Computed values

With DFT-LDA, we obtain for tetragonal In$_4$Sb$_2$AsP (P-42m) a heat of formation of -0.13 eV atom⁻¹.
With PBE+D3(BJ), we obtain for GaAlB2N4 (Cm) (remark: doubtful: it includes the strain energy of another functional's geometry) a heat of formation of -0.85 eV atom⁻¹.
Calculations on trigonal AuCuSn$_2$ (P-3m1) with DFT (PBE) (remark: doubtful: it includes the strain energy of another functional's geometry) yield a heat of formation of -0.11 eV atom⁻¹.
Calculations on tetragonal NiPdMn$_2$ (I4/mmm) with PET-OMat-S (machine-learned potential) (remark: not the ground state) yield a heat of formation of -0.09 eV atom⁻¹.
With LAK, we obtain for orthorhombic Ag$_3$InS$_2$ (Ibam) (remark: doubtful: it includes the strain energy of another functional's geometry) a heat of formation of -0.17 eV atom⁻¹.
Calculations on hexagonal Mn$_4$Sb$_3$As (P-6m2) with PET-OMat-S (machine-learned potential) yield a heat of formation of -0.07 eV atom⁻¹.
With PBE+rVV10L, we obtain for a two-dimensional (2D) nanosheet of brucite MgH$_2$O$_2$ (P-3m1) (1 layer thick) (remark: doubtful: it includes the strain energy of another functional's geometry) a heat of formation of -1.75 eV atom⁻¹.
With WC, we obtain for hexagonal TaNbC$_2$ (P-6m2) (remark: doubtful: it includes the strain energy of another functional's geometry) a heat of formation of -0.46 eV atom⁻¹.